Calculated properties

Crystal	Symmetry	Case	Theory	Remark	Result
Pt3RhNb4	P4/mmm, #123	-	SOGGA	doubtful: it includes the strain energy of another functional's geometry	ΔEf -0.60 eV per atom
MnFeIr4Ga8	C2/m	-	HSE06	-	DOS near EF (about ±0.4 eV) 0.235 states/eV per atom; spin polarization P close to the Fermi level -23.85 %; highest spin magnetic moment among all atomic sites 4.077 μB
PtLa2Ge3	Pmm2, #25	Ba replacing La (next to 10 Ge and 2 Pt), 1 in 8	r2SCAN	-	DOS near EF (about ±0.4 eV) 0.407 states/eV per atom
AlCuNiNb(110) slab	F-43m, #216	8.5 Å film	PBEsol	-	calculated band-gap energy 0.00 eV